Calculated properties

| formula | system | theory | remark | core-level O 1s binding energy (from the vacuum level of the adsorbate-free surface, calibrated to one measured line) [eV] | core-level O 1s binding-energy shift (relative to the substrate's own line) [eV] |
|---|---|---|---|---|---|
| hydroxylated α-Al2O3(0001) surface with 15.3 bridging OH groups per nm² | O atom (in C6H14O3V; bonded to V; accepting an H bond from O) of the adsorbed product of the step O-H* + VO(OiPr)3 → O-VO(OiPr)2* + iPrOH, θ = 0.73 nm⁻² | HSE06 ΔSCF on r²SCAN+rVV10 geometries | its lab check passed, but had no case like this; the product may have lower forms; less sure, as electrons probably drifted into a level that the hole pulls down | 535.37 | 1.22 |
| non-crystalline HfO2 carrying 6.7 OH per nm² of surface | surface O atom (bonded to H and Hf, and to Ti of the adsorbate; level with the adsorbate-free surface's top heavy atom; one of 2 alike) beside intact adsorbed TiI4, θ = 0.84 nm⁻² | PBEsol ΔSCF on r²SCAN+rVV10 geometries | its lab check passed, but had no case like this; one small patch, and a learned potential made the glass | 536.17 | 1.66 |
| α-cristobalite SiO2(101) with 4.9 Si-H per nm² | surface O atom (bonded to Si, and to O of the adsorbate; 1.3 Å below the adsorbate-free surface's top heavy atom) beside adsorbed atomic O, coverage 0.61 per nm² | HSE06 ΔSCF on r²SCAN+rVV10 geometries | its lab check passed, but had no case like this; at best metastable, as a reacted form is lower; a bond of the surface opens; less sure, as electrons probably drifted into a level that the hole pulls down | 538.88 | 1.24 |